First-principles data

Calculations on holes in CaSb$_2$O$_4$ (C2/m) with r²SCAN with spin–orbit coupling yield a Seebeck coefficient S at T = 600 K and doping concentration 1e+18 cm⁻³ of 663 μV K⁻¹, a Seebeck coefficient S at T = 600 K and doping concentration 1e+19 cm⁻³ of 465 μV K⁻¹, a Seebeck coefficient S at T = 600 K and doping concentration 1e+20 cm⁻³ of 271 μV K⁻¹ and a Seebeck coefficient S at T = 600 K and doping concentration 1e+21 cm⁻³ of 114 μV K⁻¹.
Calculations on Ca 2p core-level photoemission in columbite CaNb$_2$O$_6$ (reference: calcium, in space group 225) with DFT-r2SCAN yield a binding energy below the valence band edge of 343.52 eV, a core-level ΔE$_b$ of -2.68 eV, an initial-state CLS of -5.32 eV and a relaxation contribution to the binding energy shift of 2.64 eV.
With DFT-r2SCAN, we obtain for Ca$_3$Gd$_4$O$_9$ (R3) a maximum phonon frequency of 643 1/cm, a ⟨ω$_{ph}$⟩ of 271 1/cm, a Debye temperature from the mean phonon frequency of 520 K, a width of the largest phonon bandgap of 20 1/cm, a zero-point energy correction of 50.4 meV/atom and a specific heat at constant volume at 298 K of 0.378 J g⁻¹ K⁻¹.
Calculations on antifluorite Mg$_2$Ge (Fm$\bar{3}$m) (at a temperature of 600 K) with DFT-r2SCAN yield a percentage ratio of third-order to harmonic forces under classical thermal sampling of 28, a Γ$_{4ph}$ as a percentage of Γ$_{total}$ for heat-carrying phonons of 14 and a percentage of lattice thermal conductivity from wave-like tunnelling of 5.
With r²SCAN with spin–orbit coupling, we obtain for ordered Mg$_{0.2}$Cd$_{0.8}$Se (R3m) an intrinsic σ/τ at 900 K of 0.0025 ×10¹⁸ per Ω m s.
With DFT-r2SCAN, we obtain for Ba2ZrO4 (Pbam) a distance between the nearest zirconium and oxygen atoms of 2.07 Å and a distance between the nearest barium and oxygen atoms of 2.63 Å.
Calculations on holes in ordered Hg$_{0.5}$Cd$_{0.5}$Te (P$\bar{4}$m2) with HSE06 with spin–orbit coupling yield a Seebeck coefficient S at T = 600 K and doping concentration 1e+18 cm⁻³ of 485 μV K⁻¹, a Seebeck coefficient S at T = 600 K and doping concentration 1e+19 cm⁻³ of 341 μV K⁻¹, a Seebeck coefficient S at T = 600 K and doping concentration 1e+20 cm⁻³ of 160 μV K⁻¹ and a Seebeck coefficient S at T = 600 K and doping concentration 1e+21 cm⁻³ of 54 μV K⁻¹.
With r²SCAN+rVV10, we obtain for Ba$_2$SiTe$_2$S$_2$ (P2$_1$/m) a vibrational contribution to the free energy at 50 K of 30 meV/atom, a vibrational contribution to the free energy at 100 K of 23 meV/atom, a vibrational contribution to the free energy at 200 K of -1 meV/atom, a vibrational contribution to the free energy at 298 K of -37 meV/atom, a vibrational contribution to the free energy at 600 K of -187 meV/atom and a vibrational contribution to the free energy at 1000 K of -446 meV/atom.